Calculated properties

collision-limit rate theory on PW6B95-D3(BJ)//ωB97X-D3(BJ) run on the gas-phase ligand exchange ScBr3 + AlH3 → ScHBr2 + AlH2Br (remark: not checked against measurements; no saddle was found, and the real rate may be far lower; the pair may be trapped as a complex) finished: log10 of an upper bound on the rate constant in cm³ molecule⁻¹ s⁻¹ (100 °C, high-pressure limit) = -16.6, log10 of an upper bound on the rate constant in cm³ molecule⁻¹ s⁻¹ (200 °C, high-pressure limit) = -14.7, log10 of an upper bound on the rate constant in cm³ molecule⁻¹ s⁻¹ (300 °C, high-pressure limit) = -13.4, log10 of an upper bound on the rate constant in cm³ molecule⁻¹ s⁻¹ (400 °C, high-pressure limit) = -12.4
collision-limit rate theory on ωB97M-V//ωB97X-D3(BJ) run on gas-phase oxidative addition CoCp(CO) + HCl → CoHCpCl(CO) (remark: this method missed its lab check on rates; no saddle was found, and the real rate may be far lower; a species has a lower, rearranged form; one step's saddle wasn't found in DFT; needs a change of spin, so may be far slower; may be far slower at low pressure) finished: log10 of an upper bound on the rate constant in cm³ molecule⁻¹ s⁻¹ (100 °C, singlet path, high-pressure limit) = -9.4, log10 of an upper bound on the rate constant in cm³ molecule⁻¹ s⁻¹ (200 °C, singlet path, high-pressure limit) = -9.6, log10 of an upper bound on the rate constant in cm³ molecule⁻¹ s⁻¹ (300 °C, singlet path, high-pressure limit) = -10.0, log10 of an upper bound on the rate constant in cm³ molecule⁻¹ s⁻¹ (400 °C, singlet path, high-pressure limit) = -10.5
collision-limit rate theory on PW6B95-D3(BJ)//ωB97X-D3(BJ) run on the gas-phase ligand exchange Sc(MeCp)3 + AlH3 → ScH(MeCp)2 + AlH2(MeCp) (remark: not checked against measurements; no saddle was found, and the real rate may be far lower; the pair may be trapped as a complex) finished: log10 of an upper bound on the rate constant in cm³ molecule⁻¹ s⁻¹ (100 °C, high-pressure limit) = -10.6, log10 of an upper bound on the rate constant in cm³ molecule⁻¹ s⁻¹ (200 °C, high-pressure limit) = -9.7, log10 of an upper bound on the rate constant in cm³ molecule⁻¹ s⁻¹ (300 °C, high-pressure limit) = -9.4, log10 of an upper bound on the rate constant in cm³ molecule⁻¹ s⁻¹ (400 °C, high-pressure limit) = -9.3
collision theory for hard spheres 5 Å across run on gas-phase ligand exchange Al(CH3CH(CH3)O)(CH3)2 + AlCl3 → Al(CH3CH(CH3)O)(CH3)Cl + Al(CH3)Cl2 (remark: not checked against measurements; no saddle was found, and the real rate may be far lower; the pair may be trapped as a complex) finished: log10 of an upper bound on the rate constant in cm³ molecule⁻¹ s⁻¹ (100 °C, high-pressure limit) = -9.6, log10 of an upper bound on the rate constant in cm³ molecule⁻¹ s⁻¹ (200 °C, high-pressure limit) = -9.5, log10 of an upper bound on the rate constant in cm³ molecule⁻¹ s⁻¹ (300 °C, high-pressure limit) = -9.5, log10 of an upper bound on the rate constant in cm³ molecule⁻¹ s⁻¹ (400 °C, high-pressure limit) = -9.4
collision theory for hard spheres 5 Å across run on gas-phase reaction Al(CH3)3 + SiH3OSiOSiH3 → Al(Si(CH3)(OSiH3)2)(CH3)2, second reactant: a molecular model of a twofold Si, which is a silylene; surface modeled: silica (remark: not checked against measurements; no saddle was found, and the real rate may be far lower) finished: log10 of an upper bound on the rate constant in cm³ molecule⁻¹ s⁻¹ (100 °C, high-pressure limit) = -9.5, log10 of an upper bound on the rate constant in cm³ molecule⁻¹ s⁻¹ (200 °C, high-pressure limit) = -9.4, log10 of an upper bound on the rate constant in cm³ molecule⁻¹ s⁻¹ (300 °C, high-pressure limit) = -9.4, log10 of an upper bound on the rate constant in cm³ molecule⁻¹ s⁻¹ (400 °C, high-pressure limit) = -9.4
collision-limit rate theory on r2SCAN-D4//ωB97X-D3(BJ) run on the gas-phase ligand exchange NbBr5 + AlI3 → NbBr4I + AlBrI2 (remark: not checked against measurements; no saddle was found, and the real rate may be far lower) finished: log10 of an upper bound on the rate constant in cm³ molecule⁻¹ s⁻¹ (100 °C, high-pressure limit) = -9.9, log10 of an upper bound on the rate constant in cm³ molecule⁻¹ s⁻¹ (200 °C, high-pressure limit) = -9.8, log10 of an upper bound on the rate constant in cm³ molecule⁻¹ s⁻¹ (300 °C, high-pressure limit) = -9.8, log10 of an upper bound on the rate constant in cm³ molecule⁻¹ s⁻¹ (400 °C, high-pressure limit) = -9.7
collision-limit rate theory on PBE0-D3(BJ)//ωB97X-D3(BJ) run on bimolecular gas-phase exchange TiI4 + BH3 → TiHI3 + BH2I (remark: not checked against measurements; no saddle was found, and the real rate may be far lower) finished: log10 of an upper bound on the rate constant in cm³ molecule⁻¹ s⁻¹ (100 °C, high-pressure limit) = -21.1, log10 of an upper bound on the rate constant in cm³ molecule⁻¹ s⁻¹ (200 °C, high-pressure limit) = -18.1, log10 of an upper bound on the rate constant in cm³ molecule⁻¹ s⁻¹ (300 °C, high-pressure limit) = -16.1, log10 of an upper bound on the rate constant in cm³ molecule⁻¹ s⁻¹ (400 °C, high-pressure limit) = -14.7
collision theory for hard spheres 5 Å across run on gas-phase oxidative addition Ir(MeCp) + SiH2Cl2 → IrH(SiHCl2)(MeCp) (remark: not checked against measurements; no saddle was found, and the real rate may be far lower; needs a change of spin, so may be far slower; may be far slower at low pressure) finished: log10 of an upper bound on the rate constant in cm³ molecule⁻¹ s⁻¹ (100 °C, singlet path, high-pressure limit) = -9.6, log10 of an upper bound on the rate constant in cm³ molecule⁻¹ s⁻¹ (200 °C, singlet path, high-pressure limit) = -9.5, log10 of an upper bound on the rate constant in cm³ molecule⁻¹ s⁻¹ (300 °C, singlet path, high-pressure limit) = -9.5, log10 of an upper bound on the rate constant in cm³ molecule⁻¹ s⁻¹ (400 °C, singlet path, high-pressure limit) = -9.5
collision theory for hard spheres 5 Å across run on insertion MoOCl4(g) + SiCl2(g) → MoO(SiCl3)Cl3(g) (remark: not checked against measurements; no saddle was found, and the real rate may be far lower; may be far slower at low pressure; a second search found a slower path, over a saddle) finished: log10 of an upper bound on the rate constant in cm³ molecule⁻¹ s⁻¹ (100 °C, high-pressure limit) = -9.6, log10 of an upper bound on the rate constant in cm³ molecule⁻¹ s⁻¹ (200 °C, high-pressure limit) = -9.5, log10 of an upper bound on the rate constant in cm³ molecule⁻¹ s⁻¹ (300 °C, high-pressure limit) = -9.5, log10 of an upper bound on the rate constant in cm³ molecule⁻¹ s⁻¹ (400 °C, high-pressure limit) = -9.5
collision theory for hard spheres 5 Å across run on reaction Rh(acac) + HCl → RhH(acac)Cl in the gas phase, acac: acetylacetonate (remark: not checked against measurements; no saddle was found, and the real rate may be far lower; needs a change of spin, so may be far slower; may be far slower at low pressure) finished: log10 of an upper bound on the rate constant in cm³ molecule⁻¹ s⁻¹ (100 °C, singlet path, high-pressure limit) = -9.4, log10 of an upper bound on the rate constant in cm³ molecule⁻¹ s⁻¹ (200 °C, singlet path, high-pressure limit) = -9.3, log10 of an upper bound on the rate constant in cm³ molecule⁻¹ s⁻¹ (300 °C, singlet path, high-pressure limit) = -9.3, log10 of an upper bound on the rate constant in cm³ molecule⁻¹ s⁻¹ (400 °C, singlet path, high-pressure limit) = -9.3
collision theory for hard spheres 5 Å across run on bimolecular gas-phase exchange TaF5 + AlH3 → TaHF4 + AlH2F (remark: not checked against measurements; no saddle was found, and the real rate may be far lower; the pair may be trapped as a complex) finished: log10 of an upper bound on the rate constant in cm³ molecule⁻¹ s⁻¹ (100 °C, high-pressure limit) = -9.4, log10 of an upper bound on the rate constant in cm³ molecule⁻¹ s⁻¹ (200 °C, high-pressure limit) = -9.3, log10 of an upper bound on the rate constant in cm³ molecule⁻¹ s⁻¹ (300 °C, high-pressure limit) = -9.3, log10 of an upper bound on the rate constant in cm³ molecule⁻¹ s⁻¹ (400 °C, high-pressure limit) = -9.2
collision-limit rate theory on PW6B95-D3(BJ)//ωB97X-D3(BJ) run on reaction of Al(CH3)2Cl with H2O2 to form Al(CH3)2(OOH) and HCl in the gas phase (remark: the same calculation in ωB97M-V missed its lab check on rates; no saddle was found, and the real rate may be far lower) finished: log10 of an upper bound on the rate constant in cm³ molecule⁻¹ s⁻¹ (100 °C, high-pressure limit) = -13.0, log10 of an upper bound on the rate constant in cm³ molecule⁻¹ s⁻¹ (200 °C, high-pressure limit) = -12.4, log10 of an upper bound on the rate constant in cm³ molecule⁻¹ s⁻¹ (300 °C, high-pressure limit) = -12.0, log10 of an upper bound on the rate constant in cm³ molecule⁻¹ s⁻¹ (400 °C, high-pressure limit) = -11.7
collision-limit rate theory on PBE0-D3(BJ)//ωB97X-D3(BJ) run on the gas-phase reaction Al(CH3CH(CH3)O)(CH3)2 + Si(OH)(OSiH3)3 → Al(CH3)2(OH) + Si(OSiH3)3(OCH(CH3)2), second reactant: a molecular model of a lone silanol; surface modeled: silica (remark: not checked against measurements; no saddle was found, and the real rate may be far lower) finished: log10 of an upper bound on the rate constant in cm³ molecule⁻¹ s⁻¹ (100 °C, high-pressure limit) = -9.9, log10 of an upper bound on the rate constant in cm³ molecule⁻¹ s⁻¹ (200 °C, high-pressure limit) = -10.0, log10 of an upper bound on the rate constant in cm³ molecule⁻¹ s⁻¹ (300 °C, high-pressure limit) = -10.1, log10 of an upper bound on the rate constant in cm³ molecule⁻¹ s⁻¹ (400 °C, high-pressure limit) = -10.1
collision-limit rate theory on r2SCAN-D4//ωB97X-D3(BJ) run on gas-phase ligand exchange Ti(N(CH3)2)4 + AlH3 → TiH(N(CH3)2)3 + AlH2(N(CH3)2) (remark: not checked against measurements; no saddle was found, and the real rate may be far lower; the pair may be trapped as a complex) finished: log10 of an upper bound on the rate constant in cm³ molecule⁻¹ s⁻¹ (100 °C, high-pressure limit) = -9.4, log10 of an upper bound on the rate constant in cm³ molecule⁻¹ s⁻¹ (200 °C, high-pressure limit) = -9.4, log10 of an upper bound on the rate constant in cm³ molecule⁻¹ s⁻¹ (300 °C, high-pressure limit) = -9.3, log10 of an upper bound on the rate constant in cm³ molecule⁻¹ s⁻¹ (400 °C, high-pressure limit) = -9.3
collision-limit rate theory on r2SCAN-D4//ωB97X-D3(BJ) run on ligand-exchange reaction Ni(tmeda)Cl2(g) + AlH3(g) → NiH(tmeda)Cl(g) + AlH2Cl(g), tmeda: tetramethylethylenediamine (remark: not checked against measurements; no saddle was found, and the real rate may be far lower; a ground state's spin is unsure; the pair may be trapped as a complex) finished: log10 of an upper bound on the rate constant in cm³ molecule⁻¹ s⁻¹ (100 °C, high-pressure limit) = -9.4, log10 of an upper bound on the rate constant in cm³ molecule⁻¹ s⁻¹ (200 °C, high-pressure limit) = -9.4, log10 of an upper bound on the rate constant in cm³ molecule⁻¹ s⁻¹ (300 °C, high-pressure limit) = -9.3, log10 of an upper bound on the rate constant in cm³ molecule⁻¹ s⁻¹ (400 °C, high-pressure limit) = -9.3
collision-limit rate theory on r2SCAN-D4//ωB97X-D3(BJ) run on the gas-phase protolysis Co(tmeda)Cl2 + CH3OH → Co(tmeda)(CH3O)Cl + HCl, tmeda: tetramethylethylenediamine (remark: the same calculation in ωB97M-V missed its lab check on rates; no saddle was found, and the real rate may be far lower) finished: log10 of an upper bound on the rate constant in cm³ molecule⁻¹ s⁻¹ (100 °C, high-pressure limit) = -22.0, log10 of an upper bound on the rate constant in cm³ molecule⁻¹ s⁻¹ (200 °C, high-pressure limit) = -19.4, log10 of an upper bound on the rate constant in cm³ molecule⁻¹ s⁻¹ (300 °C, high-pressure limit) = -17.8, log10 of an upper bound on the rate constant in cm³ molecule⁻¹ s⁻¹ (400 °C, high-pressure limit) = -16.6
collision-limit rate theory on r2SCAN-D4//ωB97X-D3(BJ) run on bimolecular gas-phase exchange ScCl3 + AlH(CH3)2 → ScHCl2 + Al(CH3)2Cl (remark: not checked against measurements; no saddle was found, and the real rate may be far lower; the pair may be trapped as a complex) finished: log10 of an upper bound on the rate constant in cm³ molecule⁻¹ s⁻¹ (100 °C, high-pressure limit) = -16.3, log10 of an upper bound on the rate constant in cm³ molecule⁻¹ s⁻¹ (200 °C, high-pressure limit) = -14.6, log10 of an upper bound on the rate constant in cm³ molecule⁻¹ s⁻¹ (300 °C, high-pressure limit) = -13.5, log10 of an upper bound on the rate constant in cm³ molecule⁻¹ s⁻¹ (400 °C, high-pressure limit) = -12.7
collision-limit rate theory on PW6B95-D3(BJ)//ωB97X-D3(BJ) run on reaction of InF3 with N2H4 to form In(NH2NH)F2 and HF in the gas phase (remark: the same calculation in ωB97M-V missed its lab check on rates; no saddle was found, and the real rate may be far lower; the pair may be trapped as a complex) finished: log10 of an upper bound on the rate constant in cm³ molecule⁻¹ s⁻¹ (100 °C, high-pressure limit) = -13.5, log10 of an upper bound on the rate constant in cm³ molecule⁻¹ s⁻¹ (200 °C, high-pressure limit) = -12.6, log10 of an upper bound on the rate constant in cm³ molecule⁻¹ s⁻¹ (300 °C, high-pressure limit) = -11.9, log10 of an upper bound on the rate constant in cm³ molecule⁻¹ s⁻¹ (400 °C, high-pressure limit) = -11.5
collision-limit rate theory on PBE0-D3(BJ)//ωB97X-D3(BJ) run on the gas-phase ligand exchange Cu(P(CH3)3)Cp + AlH3 → CuH(P(CH3)3) + AlH2Cp (remark: not checked against measurements; no saddle was found, and the real rate may be far lower; one step's saddle wasn't found in DFT) finished: log10 of an upper bound on the rate constant in cm³ molecule⁻¹ s⁻¹ (100 °C, high-pressure limit) = -12.5, log10 of an upper bound on the rate constant in cm³ molecule⁻¹ s⁻¹ (200 °C, high-pressure limit) = -11.6, log10 of an upper bound on the rate constant in cm³ molecule⁻¹ s⁻¹ (300 °C, high-pressure limit) = -11.0, log10 of an upper bound on the rate constant in cm³ molecule⁻¹ s⁻¹ (400 °C, high-pressure limit) = -10.6
collision theory for hard spheres 5 Å across run on bimolecular gas-phase exchange Al(CH3)2Cl + Al(C2H5)3 → Al(C2H5)(CH3)Cl + Al(C2H5)2(CH3) (remark: not checked against measurements; no saddle was found, and the real rate may be far lower) finished: log10 of an upper bound on the rate constant in cm³ molecule⁻¹ s⁻¹ (100 °C, high-pressure limit) = -9.6, log10 of an upper bound on the rate constant in cm³ molecule⁻¹ s⁻¹ (200 °C, high-pressure limit) = -9.5, log10 of an upper bound on the rate constant in cm³ molecule⁻¹ s⁻¹ (300 °C, high-pressure limit) = -9.5, log10 of an upper bound on the rate constant in cm³ molecule⁻¹ s⁻¹ (400 °C, high-pressure limit) = -9.5
collision theory for hard spheres 5 Å across run on insertion TaBr5(g) + SiCl2(g) → Ta(SiBrCl2)Br4(g) (remark: not checked against measurements; no saddle was found, and the real rate may be far lower; may be far slower at low pressure) finished: log10 of an upper bound on the rate constant in cm³ molecule⁻¹ s⁻¹ (100 °C, high-pressure limit) = -9.6, log10 of an upper bound on the rate constant in cm³ molecule⁻¹ s⁻¹ (200 °C, high-pressure limit) = -9.6, log10 of an upper bound on the rate constant in cm³ molecule⁻¹ s⁻¹ (300 °C, high-pressure limit) = -9.5, log10 of an upper bound on the rate constant in cm³ molecule⁻¹ s⁻¹ (400 °C, high-pressure limit) = -9.5
collision-limit rate theory on r2SCAN-D4//ωB97X-D3(BJ) run on bimolecular gas-phase exchange HfF4 + AlH(CH3)2 → HfHF3 + Al(CH3)2F (remark: not checked against measurements; no saddle was found, and the real rate may be far lower; one step's saddle wasn't found in DFT; the pair may be trapped as a complex) finished: log10 of an upper bound on the rate constant in cm³ molecule⁻¹ s⁻¹ (100 °C, high-pressure limit) = -11.9, log10 of an upper bound on the rate constant in cm³ molecule⁻¹ s⁻¹ (200 °C, high-pressure limit) = -11.2, log10 of an upper bound on the rate constant in cm³ molecule⁻¹ s⁻¹ (300 °C, high-pressure limit) = -10.8, log10 of an upper bound on the rate constant in cm³ molecule⁻¹ s⁻¹ (400 °C, high-pressure limit) = -10.5
collision theory for hard spheres 5 Å across run on the gas-phase oxidative addition Ir(C2H4)Cp + SiH2Cl2 → Ir(SiH2Cl)(C2H4)CpCl (remark: not checked against measurements; no saddle was found, and the real rate may be far lower; one step's saddle wasn't found in DFT; may be far slower at low pressure) finished: log10 of an upper bound on the rate constant in cm³ molecule⁻¹ s⁻¹ (100 °C, high-pressure limit) = -9.6, log10 of an upper bound on the rate constant in cm³ molecule⁻¹ s⁻¹ (200 °C, high-pressure limit) = -9.5, log10 of an upper bound on the rate constant in cm³ molecule⁻¹ s⁻¹ (300 °C, high-pressure limit) = -9.5, log10 of an upper bound on the rate constant in cm³ molecule⁻¹ s⁻¹ (400 °C, high-pressure limit) = -9.5
collision-limit rate theory on ωB97M-V//ωB97X-D3(BJ) run on gas-phase ligand exchange Nb((CH3)3CN)(N(CH3)2)3 + Al(CH3)3 → Nb((CH3)3CN)(N(CH3)2)2(CH3) + Al(N(CH3)2)(CH3)2 (remark: not checked against measurements; no saddle was found, and the real rate may be far lower; the pair may be trapped as a complex) finished: log10 of an upper bound on the rate constant in cm³ molecule⁻¹ s⁻¹ (100 °C, high-pressure limit) = -9.6, log10 of an upper bound on the rate constant in cm³ molecule⁻¹ s⁻¹ (200 °C, high-pressure limit) = -9.5, log10 of an upper bound on the rate constant in cm³ molecule⁻¹ s⁻¹ (300 °C, high-pressure limit) = -9.5, log10 of an upper bound on the rate constant in cm³ molecule⁻¹ s⁻¹ (400 °C, high-pressure limit) = -9.5
collision theory for hard spheres 5 Å across run on the gas-phase insertion WBr5 + SiH2 → W(SiH2Br)Br4 (remark: not checked against measurements; no saddle was found, and the real rate may be far lower; may be far slower at low pressure) finished: log10 of an upper bound on the rate constant in cm³ molecule⁻¹ s⁻¹ (100 °C, high-pressure limit) = -9.4, log10 of an upper bound on the rate constant in cm³ molecule⁻¹ s⁻¹ (200 °C, high-pressure limit) = -9.3, log10 of an upper bound on the rate constant in cm³ molecule⁻¹ s⁻¹ (300 °C, high-pressure limit) = -9.3, log10 of an upper bound on the rate constant in cm³ molecule⁻¹ s⁻¹ (400 °C, high-pressure limit) = -9.3
collision theory for hard spheres 5 Å across run on the gas-phase abstraction MoOCl3 + SiH3 → MoOCl2 + SiH3Cl (remark: not checked against measurements; no saddle was found, and the real rate may be far lower) finished: log10 of an upper bound on the rate constant in cm³ molecule⁻¹ s⁻¹ (100 °C, high-pressure limit) = -9.4, log10 of an upper bound on the rate constant in cm³ molecule⁻¹ s⁻¹ (200 °C, high-pressure limit) = -9.3, log10 of an upper bound on the rate constant in cm³ molecule⁻¹ s⁻¹ (300 °C, high-pressure limit) = -9.3, log10 of an upper bound on the rate constant in cm³ molecule⁻¹ s⁻¹ (400 °C, high-pressure limit) = -9.2
collision-limit rate theory on PBE0-D3(BJ)//ωB97X-D3(BJ) (ωB97X-V for some structures) run on gas-phase protolysis Ni(acac)2 + N2H4 → Ni(NH2NH)(acac) + Hacac, Hacac: acetylacetone (enol), acac: acetylacetonate (remark: the same calculation in ωB97M-V missed its lab check on rates; no saddle was found, and the real rate may be far lower; a ground state's spin is unsure; needs a change of spin, so may be far slower) finished: log10 of an upper bound on the rate constant in cm³ molecule⁻¹ s⁻¹ (100 °C, triplet path, high-pressure limit) = -19.9, log10 of an upper bound on the rate constant in cm³ molecule⁻¹ s⁻¹ (200 °C, triplet path, high-pressure limit) = -17.6, log10 of an upper bound on the rate constant in cm³ molecule⁻¹ s⁻¹ (300 °C, triplet path, high-pressure limit) = -16.1, log10 of an upper bound on the rate constant in cm³ molecule⁻¹ s⁻¹ (400 °C, triplet path, high-pressure limit) = -15.0
collision-limit rate theory on ωB97M-V//ωB97X-D3(BJ) run on reaction AlF3(g) + SiH3N(CH3)2(g) → Al(N(CH3)2)F2(g) + SiH3F(g) (ligand exchange) (remark: not checked against measurements; no saddle was found, and the real rate may be far lower; the pair may be trapped as a complex) finished: log10 of an upper bound on the rate constant in cm³ molecule⁻¹ s⁻¹ (100 °C, high-pressure limit) = -10.0, log10 of an upper bound on the rate constant in cm³ molecule⁻¹ s⁻¹ (200 °C, high-pressure limit) = -9.9, log10 of an upper bound on the rate constant in cm³ molecule⁻¹ s⁻¹ (300 °C, high-pressure limit) = -9.9, log10 of an upper bound on the rate constant in cm³ molecule⁻¹ s⁻¹ (400 °C, high-pressure limit) = -9.9
collision theory for hard spheres 5 Å across run on insertion NiCl2(g) + SiH2(g) → Ni(SiH2Cl)Cl(g) (remark: not checked against measurements; no saddle was found, and the real rate may be far lower; needs a change of spin, so may be far slower; may be far slower at low pressure) finished: log10 of an upper bound on the rate constant in cm³ molecule⁻¹ s⁻¹ (100 °C, triplet path, high-pressure limit) = -9.4, log10 of an upper bound on the rate constant in cm³ molecule⁻¹ s⁻¹ (200 °C, triplet path, high-pressure limit) = -9.3, log10 of an upper bound on the rate constant in cm³ molecule⁻¹ s⁻¹ (300 °C, triplet path, high-pressure limit) = -9.3, log10 of an upper bound on the rate constant in cm³ molecule⁻¹ s⁻¹ (400 °C, triplet path, high-pressure limit) = -9.2
collision-limit rate theory on ωB97M-V//ωB97X-D3(BJ) run on the gas-phase ligand exchange CuI + AlCl3 → CuCl + AlCl2I (remark: not checked against measurements; no saddle was found, and the real rate may be far lower; the pair may be trapped as a complex) finished: log10 of an upper bound on the rate constant in cm³ molecule⁻¹ s⁻¹ (100 °C, high-pressure limit) = -16.7, log10 of an upper bound on the rate constant in cm³ molecule⁻¹ s⁻¹ (200 °C, high-pressure limit) = -15.1, log10 of an upper bound on the rate constant in cm³ molecule⁻¹ s⁻¹ (300 °C, high-pressure limit) = -14.0, log10 of an upper bound on the rate constant in cm³ molecule⁻¹ s⁻¹ (400 °C, high-pressure limit) = -13.2
collision theory for hard spheres 5 Å across run on bimolecular gas-phase exchange CuCl + Al(CH3)3 → Cu(CH3) + Al(CH3)2Cl (remark: not checked against measurements; no saddle was found, and the real rate may be far lower; the pair may be trapped as a complex) finished: log10 of an upper bound on the rate constant in cm³ molecule⁻¹ s⁻¹ (100 °C, high-pressure limit) = -9.5, log10 of an upper bound on the rate constant in cm³ molecule⁻¹ s⁻¹ (200 °C, high-pressure limit) = -9.4, log10 of an upper bound on the rate constant in cm³ molecule⁻¹ s⁻¹ (300 °C, high-pressure limit) = -9.4, log10 of an upper bound on the rate constant in cm³ molecule⁻¹ s⁻¹ (400 °C, high-pressure limit) = -9.3
collision theory for hard spheres 5 Å across run on insertion Ga(CH3)3(g) + SiH2(g) → Ga(SiH2CH3)(CH3)2(g) (remark: not checked against measurements; no saddle was found, and the real rate may be far lower; may be far slower at low pressure) finished: log10 of an upper bound on the rate constant in cm³ molecule⁻¹ s⁻¹ (100 °C, high-pressure limit) = -9.3, log10 of an upper bound on the rate constant in cm³ molecule⁻¹ s⁻¹ (200 °C, high-pressure limit) = -9.3, log10 of an upper bound on the rate constant in cm³ molecule⁻¹ s⁻¹ (300 °C, high-pressure limit) = -9.3, log10 of an upper bound on the rate constant in cm³ molecule⁻¹ s⁻¹ (400 °C, high-pressure limit) = -9.2